| crystal | space group | system | method | remark | result |
|---|---|---|---|---|---|
| Os₂B₃ | P6₃/mmc | r2SCAN-optimized geometry | HSE06 + Boltzmann transport with a constant mean free path | the same calculation in r2SCAN missed its lab check | normal Hall coefficient at 295 K (low field along a, negative for n-type conduction) 5.30 ×10⁻¹⁰ m³/C; ordinary Hall resistivity per unit field ρH/B at 295 K for weak B along c (negative for electron-like conduction) -1.91 ×10⁻¹⁰ m³/C; ordinary Hall effect (OHE) coefficient averaged over orientations at 295 K (weak field, negative for electrons) 2.90 ×10⁻¹⁰ m³/C |
| isolated neutral Rb–Zr atom pair | - | for the lowest state found, signed by the polarity of the zirconium end | scalar-relativistic r2SCAN | - | dipole moment μ at an interatomic distance of 0.3 Å -1.15 D; dipole moment μ at an interatomic distance of 0.35 Å -0.60 D; dipole moment μ at an interatomic distance of 0.4 Å -0.69 D; dipole moment μ at an interatomic distance of 0.45 Å 0.01 D; dipole moment μ at an interatomic distance of 0.5 Å -0.66 D; dipole moment μ at an interatomic distance of 0.6 Å -0.84 D |
| Pt₃I₈ | P4₁2₁2 | - | rev-vdW-DF2 | not checked against measurements | E_f (from solid Pt and I₂ gas) -0.41 eV per atom |
| bare TiN(100) | - | reaction [C6H6N]* + Ru(C6H6)(chd) → [C6H6N]Ru(C6H6)* + chd (Ru(C6H6)(chd) = (benzene)(1,3-cyclohexadiene)ruthenium) at a full inhibitor layer of aniline (bound by aniline → C6H6N* + ½ H2; 4.5 per nm²), 1.78 nm² cell, gas at 10 Pa | transition-state theory on r2SCAN+rVV10 | not checked against measurements; from a constrained structure, not a true saddle; with estimated vibrations | Arrhenius Ea of the reaction from the adsorbed state at 250 °C 5.50 eV; log10 of the prefactor of the reaction from the adsorbed state in s⁻¹ at 250 °C 13.0; log10 of the first-order rate constant for reaction of the adsorbed species, in s⁻¹, at 250 °C -40.0; log10 of the reaction probability at 250 °C -53.4 |
| bare, unpassivated (110) RuAl | - | I atom (in ISi; bonded to Si) of reacted SiI4 (split into ISi (on Ru) and 3 × I (on Ru)), adsorption density 1.00 nm⁻² | r2SCAN on r2SCAN+rVV10 geometries | other products may be lower | initial-state Bader charge of I (no core hole) -0.52 e |
| monoclinic HfO2 | P21/c | Zr on Hf's site next to a vacancy of O, on the O site with 4 Hf neighbours at a mean 2.20 Å, net spin 1 μB at charge +1 and 0 μB at charge 0, in a metastable form at charge +1 | r2SCAN | such energies were too low in their lab check | photon energy of vertical emission on electron capture at charge +1, if radiative 0.77 eV; vertical photoionization energy for electron emission from charge state 0 2.59 eV |
| NH₂ adsorbed on a bare amorphous InGaZnO₄ slab | - | undissociated, 0.86 molecules/nm² | r2SCAN+rVV10 | the gap nearly closes, so it's sensitive to the cell and method; one small patch, and a learned potential made the glass | distortion energy of the surface on adsorption 1.96 eV; adsorbate distortion energy 0.01 eV; E_int between the deformed adsorbate and surface -3.44 eV; E_ads,nl (nonlocal dispersion part of the adsorption energy) -0.10 eV; ΔZPE_ads 0.21 eV; harmonic wavenumber of the highest-frequency adsorbate mode 3538 1/cm |
| Ni(iPr-dad) adsorbed on Ni-terminated δ-Ni2Si(100) (axes b < a < c) | - | iPr-dad: 1,4-diisopropyl-1,4-diazabutadiene | rev-vdW-DF2 | - | longest C–N bond in the adsorbed species 1.49 Å |
| (0001) face of bare ruthenium | - | ordered monolayer of the thiol C11H22S (R-SH → RS* + ½ H2, R = undec-10-enyl), 4.54 molecules/nm², 2 per cell | rev-vdW-DF2 | this kind of calculation missed its lab check; such tilts were far too large | average tilt of the tails away from the perpendicular to the surface 39 degrees |
| Al–CH₃ bond cleavage in adsorbed Al(CH₃), giving Al* + CH₃*, on Al/Ni-terminated NiAl(110) | - | - | harmonic transition-state theory on r2SCAN+rVV10//rev-vdW-DF2 | the same calculation in rev-vdW-DF2 missed its lab check on barriers | decadic logarithm of the forward rate coefficient in s⁻¹ at 200 °C -5.6; decadic logarithm of the forward rate coefficient in s⁻¹ at 300 °C -2.5; decadic logarithm of the forward rate coefficient in s⁻¹ at 400 °C -0.4; log10 of the reverse rate coefficient in s⁻¹ per surface site at 300 °C, for unit coverages of the reacting species 10.0 |
| amorphous Ta₂O₅ with 4.7 OH per 100 Å² of surface | - | reaction O-H* + MoO2Cl2 → O-MoOCl2(OH)* at a full inhibitor layer of aniline (bound by aniline + OH* → C6H6N* + H2O; 3.9 per nm²), less one molecule per cell,, at a gas pressure of 10 Pa, in a 1.27 nm² simulation cell | transition-state theory on optB88-vdW//r2SCAN+rVV10 | not checked against measurements; an unconfirmed saddle; one patch of a glass that a learned potential made; the slab has a lower form; with estimated vibrations | log10 of the first-order rate constant for reaction of the adsorbed species, in s⁻¹, at 400 °C 5.1 |
| the gas-phase protolysis SiH2Cl2 + CH3OH → SiH2ClOCH3 + HCl | - | - | r2SCAN-D4//ωB97X-D3(BJ) | the same calculation in ωB97M-V missed its lab check on activation energies; part of the path wasn't followed, so the barrier may be higher | ΔH‡ (298 K, singlet path, vs. separated reactants) 27.6 kJ mol⁻¹ |
| C15 Laves phase TaV₂ | - | r2SCAN-optimized geometry | r2SCAN + Boltzmann transport with a constant relaxation time | this method missed its lab check on Hall coefficients for a constant mean free path | ordinary RH at 295 K (low-field limit, negative if electron-like) 3.09 ×10⁻¹⁰ m³/C |
| Ge-H oxidation of GeH(GeH₃)₂-H (Ge cluster model) by H₂O₂(aq) | - | oxidation by a one-step mechanism, 1 mol dm⁻³ etchant, 2 explicit water molecules added | LC-ωPBE-D3(BJ)/SMD//B3LYP-D4 | this method missed its lab check | relative Gibbs energy of the pre-reactive complex (25 °C, separated reactants as zero) 24.6 kJ mol⁻¹; activation free energy ΔG‡ with respect to the isolated reactants for Ge–H/O–O cleavage and Ge–O/H–O formation with 3 H transferred at 25 °C 181.8 kJ mol⁻¹; relative Gibbs energy of the post-reaction complex (25 °C, separated reactants as zero) -338.7 kJ mol⁻¹ |
| RuTi | Pm-3m | neutral Ru vacancy, removed Ru referred to the pure element | PBEsol on rescaled r2SCAN geometries | not checked against measurements | formation enthalpy 2.70 eV |
| reaction MoH⁺(g) → Mo⁺(g) + H(g) | - | - | ωB97M-V//ωB97X-D3(BJ) | not checked against measurements | reaction energy for dissociation at 0 K 1.79 eV |
| clean Pt(111) surface after uptake of 1.2 O atoms/nm² | - | reaction 1/2 O2(g) → O(surface), 0.80 nm² surface cell | RPBE//r2SCAN+rVV10 | r2SCAN+rVV10 missed its lab check; r2SCAN+rVV10's magnetism here may be an artefact | mean energy change of the reaction on going from zero to this coverage -0.81 eV |
| diffusion of the Ni vacancy along the coincidence interface of NiAl(110) with Ta-terminated WC-type TaN(0001) | - | lattices matched 13:20 by surface cells, in-plane rotation 16.1°, TaN lattice strained to fit by 1.5% and -0.6% | r2SCAN | this method missed its lab check; an idealized interface; may depend on the cell's width | Em along [001] 2.60 eV; Em along [11̄0] 2.60 eV; migration barrier along the easiest direction, referenced to bulk -0.20 eV; migration barrier in the easiest direction minus the bulk's, plus the segregation energy -0.69 eV |
| pristine α-Al₂O₃(0001) | - | F atom (bonded to Si, and to Al of the surface; F-Si 1.74 Å, F-surface Al 1.84 Å) of intact adsorbed SiF4, adsorption density 0.73 nm⁻² | HSE06 ΔSCF on r2SCAN+rVV10 geometries | not checked against measurements; partly dissociated, with a bond stretched by over 18%; a bond of the surface opens | chemical shift ΔEb of the fluorine 1s binding energy relative to fluorine bonded to silicon in SiF₄ vapour -1.91 eV |
| α-cristobalite SiO₂(101) with 4.9 ≡Si-OH per nm² (one OH per surface Si bearing it) | - | etch step (*NH)2(*O)SiF + CH3F(g) → (*NH)(*O)SiF2 + *NH(CH3) (CH3F breaking the Si-N back bond; NH in place of two of the site's O neighbours), 1.63 nm² surface cell | transition-state theory on rev-vdW-DF2//r2SCAN+rVV10 | r2SCAN+rVV10 missed its lab check on barriers; a lower path may exist | log10 of the reaction rate per free site (s⁻¹) from the gas at 1 Torr and 25 °C -40.7; log10 of the reaction rate per free site (s⁻¹) from the gas at 1 Torr and 250 °C -22.6; log10 of the reaction rate per free site (s⁻¹) from the gas at 1 Torr and 600 °C -12.8; log10 of the unimolecular rate constant in s⁻¹ at 25 °C, adsorbed state to transition state -37.5; log10 of the unimolecular rate constant in s⁻¹ at 250 °C, adsorbed state to transition state -16.7; log10 of the unimolecular rate constant in s⁻¹ at 600 °C, adsorbed state to transition state -5.6 |
| (111) surface of iridium with 25% of its fcc hollows occupied by oxygen in a 2×2 superstructure | - | Al atom (in C4H10AlO; bonded to O and C, and to O and Ir of the surface) of reacted AlMe2(OiPr) (split into C4H10AlO (on Ir and O) and CH3 (on O)), adsorption density 0.98 nm⁻² | r2SCAN+rVV10 | other products may be lower | aluminum–oxygen bond length 1.79 Å; aluminum–carbon bond length 1.95 Å; interatomic distance of the Al-O bond (adsorbate to substrate) 1.81 Å; interatomic distance of the Al-Ir bond (adsorbate to substrate) 2.49 Å; vertical offset Δz from the highest non-H atom of the pre-adsorption surface 1.0 Å |
| HfZrO₄ | Cmmm | Ta_Zr | DD-RSH-CAM | this charge state isn't settled | distance between Ta and its nearest neighbor O in the +1 charge state 1.98 Å; off-centre displacement of the Ta atom at charge +1 0.01 Å; distance between Ta and its nearest neighbor O in the 0 charge state 2.02 Å; off-centre displacement of the Ta atom at charge 0 0.00 Å; distance between Ta and its nearest neighbor O in the -1 charge state 2.12 Å; off-centre displacement of the Ta atom at charge -1 0.00 Å |
| gaseous Co(dmamp)3 | - | dmamp: 1-dimethylamino-2-methyl-2-propoxo | PBE0-D3(BJ) | a ground state's spin is unsure | shortest Co–O bond distance between the central atom and a ligand 1.785 Å; maximum centre–ligand Co–O bond distance 1.865 Å; shortest Co–N bond distance between the central atom and a ligand 2.214 Å; maximum centre–ligand Co–N bond distance 4.705 Å; central Co atomic charge from intrinsic atomic orbitals 1.57 e; Bader charge of the central Co atom 1.63 e |
| Cu2O(100) with 5.6 bridging OH per nm² (a model of copper's native oxide) | - | reaction O-H* + MoCl5 → O-MoCl4* + HCl at a full inhibitor layer of (dimethylamino)trimethylsilane (bound by SiMe3(NMe2) + H* → SiC3H9* + C2H7N; 2.8 per nm²), less one molecule per cell,, 1.43 nm² cell | r2SCAN+rVV10 | - | reacting H-Cl distance at the transition state 1.33 Å; reacting Mo-O distance at the transition state 1.87 Å; reacting O-H distance at the transition state 1.71 Å; reacting Mo-Cl distance at the transition state 2.72 Å |
| the gas-phase ion-pair formation e⁻ + AlH2(nPr) → AlH(nPr)⁺ + H⁻ + e⁻ | - | - | CCSD(T)//ωB97X-D3(BJ) | not checked against measurements | thermochemical threshold at 0 K 9.14 eV |
| amorphous Ga-Zn-O with Ga:Zn = 1:2 | - | Zn atom (neighbours O at 1.92, 2.01 and 2.03 Å; H at 1.61 Å; nearest metal Zn at 2.78 Å; 1.61 Å from the defect) at an O vacancy holding one H (charge 0; as H on metal; the missing O was bonded to 1 Ga and 3 Zn; nearest metals Ga at 2.0 Å, Zn at 2.0 Å, Zn at 2.3 Å, Zn at 2.6 Å and Ga at 3.5 Å) | HSE06 on r2SCAN geometries | a learned potential made the glass; this form is never the stable one in HSE06 | integrated s spin density within the atom's PAW sphere 0.006 electrons; atomic p spin population (PAW sphere) 0.006 electrons; nd↑ − nd↓ in the atom's PAW sphere 0.002 electrons |
| N₂_i molecule in a-In-Ga-Zn-O at an In:Ga:Zn atomic ratio of 5:1:3 | - | εF at the CBM, chemical potential taken from N₂ gas | HISS | a learned potential made the glass; not checked against measurements; without dispersion | standard deviation σ of ΔEf(q = 0) over sites adjoining voids 0.57 eV |
| non-crystalline Si₃N₄ with 4.3 surface NH₂ and 4.3 surface NH per square nanometer | - | tris(acetylacetonato)ruthenium adsorbed, 2.33 nm² supercell | r2SCAN+rVV10 | not checked against measurements; one patch of a glass that a learned potential made; the slab has a lower form | ΔE_ads for the molecularly adsorbed state (negative = stable) -1.18 eV |
| Ca2Pt2In | C2/c | r2SCAN structure, axes b < c < a | r2SCAN+SOC + Boltzmann transport with a constant mean free path | not checked against measurements | transverse orbital magnetoresistance Δρ/ρ at Bλ = 100 T nm (averaged over three axes) 2.5 %; transverse orbital magnetoresistance Δρ/ρ at Bλ = 1000 T nm (averaged over three axes) 54 %; longitudinal orbital magnetoresistance Δρ/ρ at Bℓ = 100 T nm, averaged over three axes 1.2 %; longitudinal orbital magnetoresistance Δρ/ρ at Bℓ = 1000 T nm, averaged over three axes 28 % |
| Pt₂CuIn | P4/mmm | - | r2SCAN+SOC + Boltzmann transport | the same calculation in r2SCAN missed its lab check | a-axis phonon-limited resistivity at 373 K 12.9 μΩ·cm; electrical resistivity due to phonon scattering at 373 K, current along c 7.49 μΩ·cm; direction-averaged phonon-limited resistivity at 373 K 10.4 μΩ·cm |
| isolated neutral Ga–Se atom pair | - | lowest-energy state found, with respect to the isolated atoms | scalar-relativistic CCSD(T) | not checked against measurements | energy relative to the separated atoms at R = 1.1 Å 67.35 eV; energy relative to the separated atoms at R = 1.2 Å 42.39 eV; energy relative to the separated atoms at R = 1.3 Å 26.32 eV; energy relative to the separated atoms at R = 1.4 Å 15.70 eV; energy relative to the separated atoms at R = 1.5 Å 8.628 eV; energy relative to the separated atoms at R = 1.6 Å 3.946 eV |
| gas-phase reaction Mo(EtCp)(CO)2(NO) + NH3 → Mo(NH2)(CO)2(NO) + EtCpH | - | - | ωB97M-V//PBE0-D3(BJ) | not checked against measurements; the saddle lies below the separated products; the barrier from the reactants' complex may be much higher | ΔH‡ (298 K), one step, relative to separated reactants 179.7 kJ mol⁻¹; ΔG^‡ at 298 K, 1 bar for one step, referenced to isolated reactants 225 kJ mol⁻¹; ΔG^‡ at 500 K, 1 bar for one step, referenced to isolated reactants 256 kJ mol⁻¹; ΔG^‡ at 700 K, 1 bar for one step, referenced to isolated reactants 287 kJ mol⁻¹ |